Formula, Symmetry, Functional, Largest spin moment on one atom [μB]
RhLi2K2O4, "C2/m, no. 12", PBEsol, 0.582